Simulation summary

Task: estimate the HSE06 + transition-state theory with a kT/h prefactor result for a single oxygen vacancy near the interface between (100)-oriented orthorhombic HfO2 and the amorphous SiO2 beneath it (0.7 Å into the orthorhombic HfO2 from interface 1, total charge +2, reaction: H in the O vacancy + H on a nearby anion → the vacancy + H2) (remark: one path at one site in one model; not checked against measurements).
Answer: log10(k_f/s⁻¹) with zero-point energy correction at 125 °C 0.2, log10(k_f/s⁻¹) with zero-point energy correction at 400 °C 5.6, zero-point-corrected log10 of the reverse reaction rate in s⁻¹ at 125 °C 10.7 and zero-point-corrected log10 of the reverse reaction rate in s⁻¹ at 400 °C 11.8

Q: What does rev-vdW-DF2 give for the surface reaction HCHO(ads) → CH2(ads) + O(ads) on Cp-covered Ru(0001) (1.9 Cp nm⁻²) (slab cell with a surface area of 1.59 nm²)?
A: The C-O bond length in the transition state (breaking bond) is 2.02 Å, the magnitude of the imaginary frequency at the transition state in the rigid-slab approximation is 445 cm⁻¹, the Bader charge on the adsorbate in the transition state (net) is -0.92 e and the ZPE correction to the forward barrier is -0.01 eV.

Q: What does PBEsol give for an isolated Ru adatom on Cu(111) with 25% Ti in the top layer (remark: not checked against measurements; the added element's arrangement is assumed)?
A: The exchange-mechanism migration barrier of the adatom at the surface is 0.539 eV.

Task: estimate the r2SCAN+rVV10 on rev-vdW-DF2 geometries result for an ordered monolayer of the aminosilane C16H37NSi (O-H* + R-SiMe2(NMe2) → O-SiMe2R* + HNMe2, R = dodecyl) on Si(111), with one OH on each top Si atom (remark: not checked against measurements; a small difference, which magnifies errors; at one density or more, includes a rearrangement of the surface).
Answer: ΔE_rxn per additional molecule for a coverage change from 2.61 to 3.13 nm⁻² (exothermic if negative) 0.0 eV

Task: estimate the r2SCAN result for an O atom (of a hydroxyl; neighbours In at 2.22 Å (which has 6 O), In at 2.29 Å (5 O), In at 2.40 Å (6 O); H at 0.972 Å; 0.97 Å from the defect) at interstitial H (charge -1; as a hydroxyl; nearest metals Zn at 2.6 Å, In at 2.6 Å, In at 2.7 Å, In at 2.8 Å and In at 2.8 Å) in a-In-Zn-O (cation ratio In:Zn = 5:1) (remark: such values missed their lab check; a learned potential made the glass; it may ionize in a larger cell; metals trap two of the electrons, and in HSE06 such forms are almost never as stable as charge +1; includes a lasting rearrangement of the glass).
Answer: ¹⁷O quadrupolar coupling constant C_Q -6.18 MHz and asymmetry parameter of the nuclear quadrupole interaction 0.13

Q: What does PBE0-D3(BJ)/SMD//B3LYP-D4 give for the aqueous reaction H2O + ZrF3(OSi(OH)3) → Si(OH)4 + ZrF3(OH) (undissociated molecules at 1 mol/L in pure water, no explicit solvent) (remark: checked against only a few measurements)?
A: The free energy of reaction ΔG_r (T = 25 °C) is 3.8 kJ/mol.

Task: estimate the ωB97M-V/C-PCM//B3LYP-D4 result for Si-Si scission by HF(aq) (Si model cluster: Si(SiH3)(OH)2-SiH3) (extra explicit waters: 2, etchant: 1 M, mechanism: associative) (remark: this method missed its lab check).
Answer: Gibbs energy of activation at 25 °C taken as the largest increase from the reactants or any preceding minimum 92.1 kJ/mol and log10 of the Eyring rate constant per bond (s⁻¹) at 25 °C and 1 M etchant -3.3

Q: What does r2SCAN with a full core hole give for an O atom (neighbours Zn at 1.91 Å (which has 3 O), In at 2.11 Å (6 O), Zn at 2.13 Å (4 O), Zn at 2.18 Å (4 O); 2.73 Å from the defect) at an O vacancy (charge +2; the missing O was bonded to 4 Zn; nearest metals Zn at 1.5 Å, Zn at 1.9 Å, Zn at 2.8 Å, Zn at 2.9 Å and Zn at 3.0 Å) in a-In-Zn-O (cation ratio In:Zn = 1:3) (1 eV smearing, energy calibration from the experimental ZnO peak position) (remark: such values missed their lab check; a learned potential made the glass; includes a lasting rearrangement of the glass)?
A: The O K-edge absorption onset at a cross section of 0.25 Mb is 531.79 eV, the O K-edge XAS centroid (528–548 eV) is 538.13 eV, the position of the 1st of 2 absorption peaks at the O K edge is 534.2 eV and the energy of the 2nd of 2 peaks in the O K-edge XANES is 545.3 eV.

Q: What does r2SCAN+rVV10 give for initially bare In0.5Ga0.5As(110), after adsorbing 16.5 Cl per nm² (1.46 nm² cell) (remark: a rebuilt layer, which a real surface needn't reach; from a provisional projection; the alloy is an ordered stand-in)?
A: The pre-modification mean ICOHP of the back bonds to As that survive, at surface Ga that becomes bonded to 1 added Cl is -4.81 eV and the back-bond strength as mean ICOHP after modification, intact Ga–As bonds of surface Ga bonded to 1 added Cl is -5.16 eV.

Task: estimate the optB88-vdW//rev-vdW-DF2 result for the reaction Al(CH3)2Cl* → Al(CH3)2* + Cl* on Al-terminated γ-TiAl(110) precovered with 8.8 CH3 per nm² (slab cell with a surface area of 1.37 nm²) (remark: the same calculation in rev-vdW-DF2 missed its lab check on clean surfaces' barriers; the surface itself rearranges; the layer rearranges into a lower form than its reference; an adsorbed state may be short-lived; the layer has a lower arrangement that the search missed; the barrier may be too high, as the path starts above the reactants' lowest state; the saddle has no imaginary mode on a rigid slab; counts from the reactant's rearranged layer; the top may be too high, as its layer is in a higher form than the reactant's; the search may have missed a lower arrangement of the layer; may include a further rebuilding of the surface; the layer is metastable).
Answer: E_TS − E_IS, with the adsorbed reactant as initial state 1.48 eV

Task: estimate the r2SCAN result for Nb-doped MgZnO2 (Pmc2₁), 12.5% Nb_Zn, 2.6×10²¹ cm⁻³ (ordered alloy, periodic neutral dopants, undoped r2SCAN lattice, site symmetry m, no SOC) (remark: not checked against measurements; the host is distorted throughout the cell; another form is close in energy, and other methods may prefer it).
Answer: centroid of the minority-spin Nb d resonance in the conduction band, measured from the valence band maximum 5.35 eV, onset of the minority-spin Nb d-derived conduction-band states above the VBM 4.52 eV, top of the minority-spin Nb d level in the conduction band above the valence band edge 5.97 eV, filling of the minority-spin CB level with Nb d character 0.0 % and localisation on Nb of the minority-spin Nb d level resonant in the conduction band 65 %

Q: What does r2SCAN give for Ir diffusing by the vacancy mechanism in TiN [Fm-3m, cubic] (occupying the N lattice site, associated with a missing N atom)?
A: The Bader charge of Ir in the lowest-energy configuration is -1.57 e, the Ir magnetic moment in the lowest-energy configuration is 0 μ_B, the ground-state relaxation volume is 15.9 Å³, the minimum Ir-Ti distance in the ground state is 2.29 Å and the minimum Ir-N distance in the ground state is 2.96 Å.